formula	space group	case	method	remark	result
Ca6NiAs2	P-62m	(10-10) surface, 20.4 Å film	r2SCAN+rVV10	-	density of states within about 0.2 eV of the Fermi level 0.493 states/eV per atom
monoclinic Au4Bi2Ge	P21/m	(010) facet, 9.2 Å film	GGA-PBEsol	-	density of states within about 0.2 eV of the Fermi level 0.401 states/eV per atom
tetragonal Nb7Ti	I4/mmm	-	GGA-PBEsol	-	density of states within about 0.2 eV of the Fermi level 1.629 states/eV per atom; shear modulus (Hill average) 26.57 GPa; Young's modulus (Hill average) 75.82 GPa; elastic constant C11 210.0 GPa; elastic constant C12 173.4 GPa; elastic constant C13 135.2 GPa
trigonal Rh3Zn2Zr	P-3m1	(10-10) facet, 7.5 Å film	GGA-PBEsol	-	density of states within about 0.2 eV of the Fermi level 0.447 states/eV per atom
orthorhombic Ca3FeN3	Cmcm	(001) facet, 5.0 Å film	GGA-PBEsol	-	density of states within about 0.2 eV of the Fermi level 0.351 states/eV per atom; spin polarisation near the Fermi level 40.16 %; largest spin moment on one atom 1.742 μB
tetragonal BaGa2MgZn	I-4m2	(100) facet, 9.1 Å film	v2-sregTM	-	density of states within about 0.2 eV of the Fermi level 0.564 states/eV per atom
orthorhombic GeSc3Te2	Fddd	(001) facet, 6.0 Å film	r2SCAN+SOC	-	density of states within about 0.2 eV of the Fermi level 0.546 states/eV per atom
orthorhombic Al5Cu	Pmmm	(110) facet, 6.7 Å film	HSE	-	density of states within about 0.2 eV of the Fermi level 0.401 states/eV per atom
orthorhombic SnV5	Cmmm	-	r²SCAN	-	density of states within about 0.2 eV of the Fermi level 0.857 states/eV per atom
orthorhombic IrSiTa	Pnma	(110) facet, 8.1 Å film	HSE	-	density of states within about 0.2 eV of the Fermi level 0.381 states/eV per atom
tetragonal Cu2MnNi	I-4m2	-	r2SCAN+rVV10	-	density of states within about 0.2 eV of the Fermi level 0.365 states/eV per atom; mean Fermi velocity 6.358 10⁵ m/s; spin polarisation near the Fermi level -13.44 %; largest spin moment on one atom 3.812 μB
monoclinic Au6CrPd2	C2/m	(010) facet, 6.0 Å film	r²SCAN	not the ground state	density of states within about 0.2 eV of the Fermi level 0.381 states/eV per atom; largest spin moment on one atom 4.079 μB
AlMg4Pd	-	(100) slab, about 10 Å thick	rev-vdW-DF2	doubtful	density of states within about 0.2 eV of the Fermi level 0.451 states/eV per atom
tetragonal Nb4W5	I4/mmm	-	GGA-PBEsol	-	density of states within about 0.2 eV of the Fermi level 0.562 states/eV per atom
rhombohedral I6Na2Tc	R-3	atomically thin sheet, 2 layers	r2SCAN+rVV10	-	density of states within about 0.2 eV of the Fermi level 1.109 states/eV per atom
Si3C2Ge	Cm	-	vdW-DF3-opt2	-	density of states within about 0.2 eV of the Fermi level 0.181 states/eV per atom
cubic AsBa2	Fm-3m	(110) facet, 10.9 Å film	vdW-DF2	-	density of states within about 0.2 eV of the Fermi level 1.185 states/eV per atom
CCuNb2 MAX phase	-	(11-20) facet, 7.8 Å film	GGA-PBEsol	-	density of states within about 0.2 eV of the Fermi level 0.720 states/eV per atom
tetragonal AgSr2	I4/mcm	(101) facet, 10.5 Å film	r2SCAN+SOC	-	density of states within about 0.2 eV of the Fermi level 0.869 states/eV per atom
tetragonal Al2AuBaGe	I4mm	-	SOGGA	-	density of states within about 0.2 eV of the Fermi level 0.293 states/eV per atom
W2Si	Fddd	(010) surface, 8.4 Å film	HSE	-	density of states within about 0.2 eV of the Fermi level 0.522 states/eV per atom
orthorhombic CaSe6Sn4	Cmm2	(010) facet, 8.8 Å film	r²SCAN	doubtful	density of states within about 0.2 eV of the Fermi level 0.398 states/eV per atom
CaCoMnGe2	I-4m2	(100) surface, 7.9 Å film	HSE	-	density of states within about 0.2 eV of the Fermi level 0.227 states/eV per atom; spin polarisation near the Fermi level 64.69 %; largest spin moment on one atom 3.905 μB
monoclinic PtSeTe	P21/m	-	DFT-LDA	-	density of states within about 0.2 eV of the Fermi level 0.345 states/eV per atom